crystal & symmetry & case & theory & result \\
\hline
Ba$_{2}$Y$_{2}$O$_{5}$ & C2/m & Li at an interstitial site (Li$_\text{i}$) & the study of a defect (r2SCAN, against HSE06's band edges) & mid-gap defect formation energy in the most favourable chemical-potential limit -0.69 eV; interstitial formation energy at mid-gap (elemental reference) -1.00 eV \\
K2NiF4-type Sr$_{2}$TiO$_{4}$ & - & Ti-site Ga (Ga$_\text{Ti}$) & the study of a defect (r2SCAN, against HSE06's band edges, with one trapped carrier's self-interaction removed) & mid-gap defect formation energy in the most favourable chemical-potential limit -0.13 eV; ΔH$_{f}$ of the defect at E$_{F}$ = E$_{VBM}$ + E$_{g}$/2 on its energetically preferred site, in its most favorable growth limit -0.13 eV \\
Bi$_{4}$Sb$_{2}$S$_{9}$ & C2/c & S-site Br (Br$_\text{S}$) & the study of a defect (r2SCAN+rVV10, against HSE06's band edges) & mid-gap defect formation energy in the most favourable chemical-potential limit 0.02 eV \\
ordered Sb$_{2}$Se$_{2.625}$S$_{0.375}$ & P$\bar{1}$ & Sb-site Ca (Ca$_\text{Sb}$) & the study of a defect (r2SCAN+rVV10, against HSE06's band edges) & mid-gap defect formation energy in the most favourable chemical-potential limit 0.38 eV \\